Calculated properties

Within hybrid DFT (HSE06), aluminium vanadate in I4$_1$/amd, No. 141 is found to have a calculated band gap of 4.48 eV.
Within optB86b-vdW, InGa2Al3As6 in P3m1 (remark: doubtful: the cell may not be fully relaxed) is found to have a calculated band gap of 0.57 eV.
C$_4$H$_{12}$CdI$_2$N$_4$S$_4$ in Fdd2, No. 43 was studied in HSE06+D3(BJ), where its calculated band gap equals 3.46 eV.
Sn$_5$MgO$_6$ in P4mm, No. 99 ((001) plane strained biaxially by +2%) was studied in rev-vdW-DF2, where its calculated band gap equals 0.92 eV.
AgGdS$_2$ in I4$_1$md, No. 109 was studied in HSEsol, where its calculated band gap equals 1.79 eV.
potassium cyanide in R3m, No. 160 (external pressure of 5 GPa) was studied in RS-DDH, where its calculated band gap equals 8.34 eV.
Within hybrid DFT (HSE06), TlSe-type GaInSe$_2$ (under biaxial strain of +3.6% in the (001) plane, other dimensions fixed) is found to have a calculated band gap of 0.40 eV.
Sc$_4$C$_3$P in R$\bar{3}$m, No. 166 was studied in WC, where its calculated band gap equals 0.00 eV.
Ni$_2$PtRh$_2$Cu$_3$ in Cm, No. 8 was studied in hybrid DFT (HSE06), where its calculated band gap equals 0.00 eV.
Within HSE06+D3, LiH$_3$O$_2$ in C2/m, No. 12 ((001) plane strained biaxially by +1.5%) is found to have a calculated band gap of 6.78 eV.
Within hybrid DFT (HSE06), Sn$_2$Ca$_3$BaSb$_4$ in C2, No. 5 is found to have a calculated band gap of 0.00 eV.
Pb$_2$Sn$_4$STe$_5$ in P3m1, No. 156 (+3% uniaxial deformation along [11$\bar{2}$0]) was studied in DFT (LDA) (remark: doubtful: the cells may differ in a second way, such as a distortion that only some of them made, so their differences needn't come from the stated change), where its calculated band gap equals 0.18 eV.
Within DFT (PBEsol), CaMgSTe in Amm2, No. 38 is found to have a calculated band gap of 1.18 eV.
Within hybrid DFT (HSE06), HgBr$_3$ in C2, No. 5 is found to have a calculated band gap of 3.04 eV.
Within hybrid DFT (HSE06), RuCaN$_3$ in Cmcm, No. 63 (with the lattice vectors of CaFeN$_3$) is found to have a calculated band gap of 0.00 eV.
CuRb$_5$O$_2$Te in P4/mmm, No. 123 was studied in hybrid DFT (HSE06), where its calculated band gap equals 2.17 eV.